Calculated properties

An O atom (bonded to 1 In and 3 Zn; 3.21 Å from the defect) at an O vacancy holding two H (charge +2; as one H on metal and a hydroxyl; the missing O was bonded to 3 In and 1 Zn; nearest metals In at 2.1 Å, In at 2.1 Å, In at 2.6 Å, Zn at 2.7 Å and Ga at 3.2 Å) in a-InGaZnO₄ (cooling rate 3 K/ps) was studied in r2SCAN (remark: such values missed their lab check; a learned potential made the glass), where its quadrupole coupling C_Q of ¹⁷O equals -3.01 MHz and its field-gradient asymmetry η equals 0.39.